{"compound": "OH-terminated α-cristobalite SiO2(101) bearing 4.9 single Si–OH groups per square nanometer", "system": "N atom (in C4H14N3Zr; bonded to 2 H and Zr; accepting an H bond from O) of the adsorbed product of the step O-Zr(NMe2)3* + NH3 → O-Zr(NH2)(NMe2)2* + HNMe2 (earlier: Zr(NMe2)4 binds at O-H and loses NMe2 as HNMe2), adsorbed at a surface density of 0.61 × 10¹⁴ per cm²", "method": "r2SCAN+rVV10", "remark": "the product may have lower forms", "bond length N-H [Å]": 1.01, "bond length N-Zr [Å]": 2.13, "hydrogen-bond length from H to its acceptor (accepted from O) [Å]": 1.68, "height above the adsorbate-free surface's top heavy atom [Å]": 1.5}
{"compound": "Ru(0001)-p(2×2)-O (θ = 1/4, hcp sites)", "system": "C atom (bonded to H, 2 C and Ru; one of 7 alike) of intact adsorbed Ru(EtCp)2, adsorbed at a surface density of 0.99 × 10¹⁴ per cm²", "method": "r2SCAN+rVV10", "bond length C-H [Å]": 1.08, "bond length C-C [Å]": 1.43, "bond length C-Ru [Å]": 2.18, "height above the adsorbate-free surface's top heavy atom [Å]": 3.9}
{"compound": "gaseous SOF2", "system": "name: thionyl fluoride", "method": "CCSD(T)//ωB97X-D3(BJ)", "remark": "not checked against measurements", "vertical ionization energy [eV]": 12.67, "adiabatic ionization energy [eV]": 12.20, "anion vertical detachment energy [eV]": 3.45}
{"compound": "wurtzite GaN co-doped with Zn (4.17% of cation sites) and Ge (4.17% of cation sites)", "system": "zero stress, one Ga44Zn2Ge2N48 special quasirandom structure (SQS)", "method": "HSE06", "remark": "this method missed its lab check", "calculated band gap (counting any defect levels) [eV]": 3.01}
{"compound": "the reaction cyclo[CH2CH2CHCHCH]* → CpH* + H* on N/Ti-terminated TiN(100)", "method": "harmonic transition-state theory on rev-vdW-DF2", "remark": "this method missed its lab check on barriers", "log10 of the forward rate constant in s⁻¹ (200 °C)": 2.1, "log10 of the forward rate constant in s⁻¹ (300 °C)": 4.1, "log10 of the forward rate constant in s⁻¹ (400 °C)": 5.5, "log10 of the backward rate constant in s⁻¹ (300 °C, per site at unit coverages)": 9.8}
{"compound": "free-standing HfO2 slab (parent phase: monoclinic P21/c, orientation: (001), cation layers: 6)", "system": "2×1 cell, bare, doped with 2 N for O and 1 O vacancy per 53 Å² cell, dopants in the second cation layer", "method": "LDA on r2SCAN+rVV10 geometries", "remark": "not checked against measurements", "solution energy (taking up NH3 and giving off H2O) [eV per N]": 3.263, "change on doping in the vacuum-level step (face near the dopants minus far face) [eV]": -0.15}
{"compound": "amorphous In-Ga-Zn oxide (In:Ga:Zn = 1:1:2)", "system": "Ga atom (with a share of the trapped electrons; neighbours O at 1.83, 1.92 and 1.92 Å; nearest metal Zn at 2.57 Å; 4.31 Å from the defect) at interstitial H (charge -1; as a hydroxyl; nearest metals Zn at 2.4 Å, Zn at 2.5 Å, In at 2.7 Å, Zn at 2.8 Å and Zn at 3.3 Å)", "method": "LAK on r2SCAN geometries", "remark": "such values missed their lab check; a learned potential made the glass; metals trap two of the electrons, and in HSE06 such forms are almost never as stable as charge +1; includes a lasting rearrangement of the glass", "quadrupole coupling C_Q of ⁷¹Ga [MHz]": 23.6, "field-gradient asymmetry η": 0.70}
{"compound": "transition state for the gas-phase protolysis reaction TiI4 + N2H4 → Ti(NH2NH)I3 + HI", "system": "reaction step 2 of 2 on the singlet potential energy surface", "method": "ωB97X-D3(BJ)", "Ti-I distance (bond that the reaction breaks) [Å]": 4.46, "Ti-I Mayer bond order (bond that the reaction breaks)": 0.04, "H-N distance (bond that the reaction breaks) [Å]": 1.42, "H-N Mayer bond order (bond that the reaction breaks)": 0.27, "Ti-N distance (bond that the reaction forms) [Å]": 1.95, "Ti-N Mayer bond order (bond that the reaction forms)": 1.40}